Simulation summary

Crystal & Space group & Case & Theory & Remark & Result & experiment \\
\hline
Mg2ScCu & F-43m, No. 216 & cell parameters taken from Mg2ScPd & r²SCAN & - & e-ph coupling constant 0.258; electron mean free path at room temperature 8.429 nm & - \\
NbTa2Mo & F-43m, No. 216 & cell parameters taken from NbW2Mo & PBEsol & - & e-ph coupling constant 0.575; electron mean free path at room temperature 6.830 nm & - \\
TiMo2Cu & F-43m, No. 216 & - & r²SCAN & doubtful & e-ph coupling constant 1.034; electron mean free path at room temperature 1.479 nm & - \\
PtAu2Cu & Cmmm & - & r²SCAN & - & e-ph coupling constant 0.146; electron mean free path at room temperature 30.97 nm & - \\
RuRh7 & Fm-3m & - & r²SCAN & - & e-ph coupling constant 0.449; electron mean free path at room temperature 6.081 nm & - \\
Cu2In & Fd-3m, No. 227 & - & PBEsol & - & e-ph coupling constant 0.257; electron mean free path at room temperature 18.65 nm & - \\
ScHf2N2 & Immm, No. 71 & - & r²SCAN & - & e-ph coupling constant 0.598; electron mean free path at room temperature 4.555 nm & - \\
PdSiTe & F-43m & on the lattice of PdGeTe & PBEsol & - & e-ph coupling constant 0.221; electron mean free path at room temperature 10.05 nm & - \\
rock-salt zirconium nitride & Fm-3m, No. 225 & biaxially strained by -0.8% in the (110) plane & PBEsol & - & e-ph coupling constant 0.675; electron mean free path at room temperature 6.280 nm & unstrained ZrN (Fm-3m): electron–phonon coupling constant = 0.67 \\
AuPdIn & C2/m & - & r²SCAN & - & e-ph coupling constant 0.529; electron mean free path at room temperature 7.873 nm & - \\
CoNiB2 & Amm2, No. 38 & under 12 GPa & r²SCAN & - & e-ph coupling constant 0.337; electron mean free path at room temperature 6.872 nm & - \\
TiW2Sn & Ama2 & - & r²SCAN & doubtful & e-ph coupling constant 0.246; electron mean free path at room temperature 6.952 nm & - \\
ScRhCuMg & F-43m, No. 216 & - & PBEsol & doubtful: two programs disagree under PBEsol & e-ph coupling constant 0.438 & - \\
MgPt6Ag & Fm-3m, No. 225 & - & r²SCAN & - & e-ph coupling constant 0.444; electron mean free path at room temperature 8.422 nm & - \\
Al2Rh & C2/m & - & PBEsol & - & e-ph coupling constant 0.754; electron mean free path at room temperature 5.066 nm & - \\
ordered Ta0.5Nb0.5Co3 & Fm-3m, No. 225 & biaxially strained by +2% in the (110) plane & PBEsol & - & e-ph coupling constant 0.200; electron mean free path at room temperature 8.292 nm & - \\
ordered W0.75Mo0.25N & Pm, No. 6 & - & r²SCAN & doubtful & e-ph coupling constant 1.557; electron mean free path at room temperature 1.460 nm & - \\
CuInSn & F-43m & - & r²SCAN & - & e-ph coupling constant 0.414; electron mean free path at room temperature 13.57 nm & - \\
VNiSi & Imma, No. 74 & - & r²SCAN & - & e-ph coupling constant 0.317; electron mean free path at room temperature 4.129 nm & - \\
Ru2RhNiAl4 & Pmm2, No. 25 & -3% strain applied along the [100] axis & r²SCAN & - & e-ph coupling constant 0.097; electron mean free path at room temperature 37.97 nm & - \\
ordered Sr0.5Ca0.5Cd & Amm2, No. 38 & - & r²SCAN & - & e-ph coupling constant 0.450; electron mean free path at room temperature 5.624 nm & - \\
WMo5 & Cmmm & - & r²SCAN & - & e-ph coupling constant 0.387; electron mean free path at room temperature 13.13 nm & - \\
TiNb2RuN2 & Imm2 & on the lattice of TiMo2RuN2 & PBEsol & - & e-ph coupling constant 0.352; electron mean free path at room temperature 4.167 nm & - \\
VWCN & P3m1, No. 156 & +0.8% strain applied along the [11-20] axis & PBEsol & doubtful & e-ph coupling constant 0.121; electron mean free path at room temperature 15.43 nm & - \\